Formula  Space group  Case  Method  ⁶⁹Ga quadrupolar coupling constant CQ [MHz]  Spin-up minus spin-down electron count in the atom's Voronoi cell [electrons]
wurtzite GaN  No. 186  O_{N}-Li_{Ga} complex, charge 0, spin 1/2, about Cs symmetry, nucleus: Ga with 4 N at 1.93 to 1.95 Å, 1.94 Å from the atom with the most spin  DD-PBE0 on HSE06 geometries  11.7  -0.004